First-principles data

Formula	Space group	Method	Sizes of spin moments (with spin-orbit coupling, Ti) [μB]
La2TiAu3Al4	P-4m2	DFT (r2SCAN)	0.85